DFT results

Compound	Space group	Theory	Result
PbGe4O9	#5	r2SCAN meta-GGA	second-order elastic constant C44 53.1 GPa; second-order elastic constant C55 66.5 GPa; second-order elastic constant C66 35.5 GPa; second-order elastic constant C15 -5.3 GPa; second-order elastic constant C25 -14.4 GPa; second-order elastic constant C35 -5.6 GPa
NbPd6Pt2	#12	r2SCAN meta-GGA	second-order elastic constant C44 103 GPa; second-order elastic constant C55 98.0 GPa; second-order elastic constant C66 108 GPa; second-order elastic constant C15 -2.9 GPa; second-order elastic constant C25 0.0 GPa; second-order elastic constant C35 -0.9 GPa
Ag2CuCoO4	#10	r²SCAN+U	second-order elastic constant C11 262 GPa; second-order elastic constant C12 91.0 GPa; second-order elastic constant C13 103 GPa; second-order elastic constant C22 272 GPa; second-order elastic constant C23 101 GPa; second-order elastic constant C33 444 GPa
VCrNiIr	Pmmm	r2SCAN meta-GGA	second-order elastic constant C11 286 GPa; second-order elastic constant C12 169 GPa; second-order elastic constant C13 182 GPa; second-order elastic constant C22 266 GPa; second-order elastic constant C23 140 GPa; second-order elastic constant C33 370 GPa